Calculated properties

Calculations on orthorhombic IrGe (011) in Pnma, No. 62 (Ge-terminated, with Ir beneath) with DFT (r2SCAN) yield a surface energy of 1.43 J/m².
With DFT (r2SCAN), we obtain for AuBe5-type ZrNi5 (100) in F-43m, No. 216 (terminated by half a layer of Ni, with 2 Ni beneath) a surface energy of 2.37 J/m².
Calculations on orthorhombic SrCaSi (001) in Pnma, No. 62 (Sr-terminated, with Si beneath) with DFT (r2SCAN) yield a surface energy of 0.70 J/m².
With DFT (r2SCAN), we obtain for orthorhombic Y2Ni2Sn (011) in Immm, No. 71 (terminated by half a layer of Sn, with YNi beneath) a surface energy of 1.34 J/m².
Calculations on tetragonal Ti2Ga3 (121) in P4/m, No. 83 (Ti2Ga3-terminated, with Ti2Ga3 beneath) with DFT (r2SCAN) yield a surface energy of 1.50 J/m².
With DFT (r2SCAN), we obtain for orthorhombic InSb(P2O7)2 (100) in Pna2_1, No. 33 (O-terminated, with O, half a layer of O and O beneath) a surface energy of 0.91 J/m².
With DFT (r2SCAN), we obtain for monoclinic Sc3Se4 (201) in C2/m, No. 12 (Se-terminated, with Sc beneath) a surface energy of 0.50 J/m².
Calculations on triclinic Ge8Se7S (001) in P-1, No. 2 (terminated by 4 Ge, with Se3S beneath) with r2SCAN+rVV10 yield a surface energy of 0.26 J/m².